Calculated properties

CaLa3Rh8 (R3m) by r2SCAN -> real dielectric function ε_1(633 nm) -11, absorptive part ε_2 of the complex permittivity for 633 nm light 22
La2C (Cmce) by r2SCAN+rVV10 -> real dielectric function ε_1(633 nm) 7.6, absorptive part ε_2 of the complex permittivity for 633 nm light 16
Mg4PdAu5 (C2/m) by r2SCAN -> real dielectric function ε_1(633 nm) -19, absorptive part ε_2 of the complex permittivity for 633 nm light 12
AuTeSe (P2/c) by r2SCAN+rVV10 -> real dielectric function ε_1(633 nm) -7.3, absorptive part ε_2 of the complex permittivity for 633 nm light 30
YMgPd4Ga2 (R-3m) by r2SCAN -> real dielectric function ε_1(633 nm) -9.3, absorptive part ε_2 of the complex permittivity for 633 nm light 6.9
Ac2Au4ZnSi3 (P-4m2) by r2SCAN -> real dielectric function ε_1(633 nm) 3.1, absorptive part ε_2 of the complex permittivity for 633 nm light 16
CaNi2GeAs (I4mm) by r2SCAN -> real dielectric function ε_1(633 nm) 1.8, absorptive part ε_2 of the complex permittivity for 633 nm light 11
MgAu3Zn (P21/m) by r2SCAN -> real dielectric function ε_1(633 nm) -21, absorptive part ε_2 of the complex permittivity for 633 nm light 11